Simulation summary

r2SCAN+rVV10 predicts that the (001) surface of Sb3AsTe6 (Pmc21) (remark: from the mean of two unlike faces) has a semilocal electron affinity of 4.25 eV and a semilocal ionisation energy of 4.67 eV.
HSEsol gives Mg$_{15}$HgCd$_{8}$Te$_{8}$Se$_{16}$ (P1) a formation energy of -1.04 eV per atom.
r2SCAN+rVV10 gives Te$_{5}$O$_{4}$F$_{22}$ (I4$_{1}$/a) a bulk modulus of 16 GPa.
r2SCAN+rVV10 predicts that Ag$_{2}$Ga$_{2}$TeSe$_{3}$ (C2) has a formation energy of -0.45 eV per atom.